Calculated properties

formula  system  theory  remark  quadrupole coupling C_Q of ¹⁷O [MHz]  field-gradient asymmetry η
amorphous-phase Ga$_2$O$_3$  O atom (bonded to 3 Ga; to 4 Ga without the defect; 2.85 Å from the defect) at an O vacancy holding two H (charge +2; as one H on metal and a hydroxyl; the missing O was bonded to 3 Ga; nearest metals Ga at 1.8 Å, Ga at 1.8 Å, Ga at 2.3 Å, Ga at 2.9 Å and Ga at 3.3 Å)  r2SCAN  such values missed their lab check; a learned potential made the glass; the sign means little, as η is near 1  -4.34  0.95
a-In–Ga–Zn–O with cation ratio In:Ga:Zn = 3:2:1  O atom (bonded to 1 In and 2 Ga; 2.96 Å from the defect) at interstitial H (charge -1; as a hydroxyl; nearest metals Ga at 2.6 Å, Ga at 2.6 Å, In at 2.6 Å, Ga at 2.6 Å and In at 2.7 Å)  r2SCAN  such values missed their lab check; a learned potential made the glass; it may ionize in a larger cell; metals trap two of the electrons, and in HSE06 such forms are almost never as stable as charge +1  5.69  0.49
amorphous In-Zn-O with In:Zn = 5:1  O atom (bonded to 1 In and 2 Zn at 1.92 to 2.08 Å), quenched sample no. 7, free of defects  r2SCAN  such values missed their lab check; a learned potential made the glass; the sign means little, as η is near 1  4.22  0.94
amorphous In2O3  O atom (bonded to 3 In; to 4 In without the defect; 3.63 Å from the defect) at interstitial H (charge +1; as a hydroxyl; nearest metals In at 2.4 Å, In at 2.7 Å, In at 2.7 Å, In at 2.8 Å and In at 2.8 Å)  r2SCAN  such values missed their lab check; a learned potential made the glass  3.46  0.60